Computed values

Within RPBE//r²SCAN+rVV10, a full inhibitor layer of pinacolborane (bound by HBpin → BC6H12O2* + ½ H2) on clean copper (111) surface (inhibitor coverage 2.7 nm⁻² (molecules), 1.48 nm² cell) (remark: r2SCAN+rVV10 missed its lab check on layers' densities and losses) is found to have a mean reaction energy, ΔE_rxn, per molecule of 1.15 eV and a reaction energy of putting back the most weakly held molecule of 1.82 eV.
A full inhibitor layer of acetic acid (bound by AcOH + OH* → C2H3O2* + H2O) on amorphous MoO3 with 4.1 OH per nm² (a model of molybdenum's native oxide) (1.46 nm² cell, 4.1 molecules per nm²) was studied in ωB97M-V//r²SCAN+rVV10 (remark: r2SCAN+rVV10 missed its lab check on layers' densities and losses; one patch of a glass that a learned potential made; the full layer is unfavourable at 200 °C and 100 Pa), where its mean reaction energy, ΔE_rxn, per molecule equals 0.15 eV and its reaction energy of putting back the most weakly held molecule equals 0.47 eV.
Within RPBE//r²SCAN+rVV10, a full inhibitor layer of benzaldehyde (bound by benzaldehyde → C7H5O* + ½ H2) on bare W(110) (1.48 nm² cell, 2.0 molecules per nm²) (remark: r2SCAN+rVV10 missed its lab check on layers' densities and losses) is found to have a mean reaction energy, ΔE_rxn, per molecule of -1.33 eV and a reaction energy of putting back the most weakly held molecule of -1.09 eV.
A full inhibitor layer of (dimethylamino)trimethylsilane (bound by SiMe3(NMe2) → SiC5H14N* + ½ H2) on clean ruthenium (0001) surface (inhibitor coverage 1.9 nm⁻² (molecules), 1.57 nm² cell) was studied in rev-vdW-DF2//r²SCAN+rVV10 (remark: r2SCAN+rVV10 missed its lab check on layers' densities and losses), where its mean reaction energy, ΔE_rxn, per molecule equals -1.14 eV and its reaction energy of putting back the most weakly held molecule equals -0.98 eV.